r2SCAN run on CoGaSn in F-43m finished: a = 5.877 Å
r2SCAN-L run on cubic hafnium dodecaboride in Fm-3m, Ga_B, 2.08% Ga finished: D(E) averaged from about 0.4 eV below to about 0.4 eV above EF = 0.117 states/eV per atom
LDA run on Hf2PtNiSi2 in R3m, (11-20) surface, 8.3 Å film finished: ionisation energy = 4.30 eV
vdW-DF3-opt1 run on rhombohedral hafnium zirconium tantalum nitride Hf3Zr3TaN8 in R-3m, V_Zr^{0}, 30-atom cell finished: D(E) averaged from about 0.4 eV below to about 0.4 eV above EF = 0.206 states/eV per atom
r2SCAN+D3(BJ)-ATM run on tetragonal WRu2Zn intermetallic in P4/mmm, (110)-oriented surface, 4.3 Å film finished: surface energy γ = 2.66 J/m2
r2SCAN run on Y2NbVSe8 in I-4 finished: electron effective mass = 1.32 mₑ
r2SCAN run on monoclinic RhCoCuAl3 intermetallic in C2 finished: a = 4.149 Å, length of lattice vector b = 12.48 Å, cell length c = 2.901 Å
HSE06 run on monoclinic Ge2Sb2SeTe4 (010) surface in Cm, 8.9 Å film finished: electron affinity = 4.50 eV